Formula, Case, Functional, Remark, Result
bilayer of PtSSe (Se-Pt-S from the bottom) on GaS midway between AbbA BcA and AbbA CaB stacking, "stacking order: bottom → top, anions: uppercase, in-plane lattices: strained to match", r2SCAN+rVV10, not checked against measurements, energy relative to AbbA BcA stacking 11.48 meV per unit cell; interlayer spacing between the facing atomic planes 3.318 Å; electrostatic potential step (vacuum above minus below) -819.4 mV
bilayer of HfSSe (S-Hf-Se from the bottom) on GaSe in AbbA AbC stacking, "stacking order: bottom → top, anions: uppercase, in-plane lattices: strained to match", rev-vdW-DF2, not checked against measurements; sensitive to the choice of valence shells, energy relative to AbbA BcA stacking 67.26 meV per unit cell; interlayer spacing between the facing atomic planes 3.656 Å